At the HSE06 hybrid DFT level, the (F_i–Mn_Ga) defect complex in alpha-GaN (charge 0, spin 3/2, about Cs symmetry, nucleus: Mn with 1 F at 1.82 Å and 4 N at 1.92 to 2.02 Å, part of the defect and with the most spin) (remark: transition-metal guests' couplings missed their lab check; the orbital term is left out, and may be large) shows an isotropic ⁵⁵Mn hyperfine coupling a of -90.1 MHz and an axial ⁵⁵Mn hyperfine coupling b (A∥ = a + 2b) of 20.1 MHz.